beta-Mg3As2, (10-10) biaxial strain, ε∥ = +2%, ε⊥ = 0 by DFT-PBE -> hole effective mass mh* harmonically averaged over directions 0.156 m_e
Y5Co2Sb [I4/mcm, #140] by DFT-PBE -> largest atomic spin magnetic moment 0.010 μ_B
TaNbC2 [P-6, #174] by DFT-PBEsol -> DOS near EF (about ±0.4 eV) 0.564 states/eV per atom
CdS [P-6m2] by DFT (LDA) (remark: doubtful) -> DOS near EF (about ±0.2 eV) 0.204 states/eV per atom
HfWO5 [Pmn21, #31], uniaxially strained by -1% along [100] by SevenNet-0+D3(BJ) (machine-learned potential) -> cell volume per atom 14.4 Å³ per atom
HfTiNb2C2N2 [P3m1], +1% uniaxial strain along [11-20] by MS2 -> calculated band gap Eg 0.00 eV
Sr2Hg4TlIn [R-3m, #166], uniaxially strained by -2.4% along [0001] by MACE-MPA-0 (machine-learned potential) -> E_strain 2.124 meV per atom, uniaxial normal stress (compression negative) -1.054 GPa
MgCdSSe [P3m1, #156], (10-10) biaxial strain, ε∥ = +2.4%, ε⊥ = 0 by HSE06@PBE -> calculated band gap Eg 1.97 eV
VSeTe, sheet, -0.5% biaxial strain in its plane by AM05 -> electron affinity χ 5.07 eV
InVC2 [P3m1, #156], uniaxially strained by +1% along [0001] by DFT-PBEsol (remark: doubtful) -> DOS near EF (about ±0.2 eV) 0.352 states/eV per atom
CdZn3O4 [Cm, #8], 46% unlike-species pairs, P1 ordering by WC -> enthalpy of formation -1.42 eV/atom
Pt3NiAl4 [R3], +1% biaxial strain in the (0001) plane, other dimensions held by DFT-PBE -> DOS near EF (about ±0.2 eV) 0.200 states/eV per atom
double perovskite Cs2AgAsCl6 by DFT-PBEsol -> cell volume per atom 27.6 Å³ per atom
Ga2AlSbAs2 [I-4m2, #119] by PET-OMAD-S (machine-learned potential) (remark: without LO-TO splitting) -> ω_max(Γ) 350 cm⁻¹
MoWS2Te2, sheet by PBE+rVV10L -> calculated band gap Eg 1.23 eV
Zn3InAlO6 [R3m, #160], (0001) in-plane biaxial strain of -1% by DFT-PBEsol -> hole effective mass mh* harmonically averaged over directions 1.085 m_e, E_strain 2.121 meV per atom, direction-averaged in-plane stress σip (positive for tension) -2.779 GPa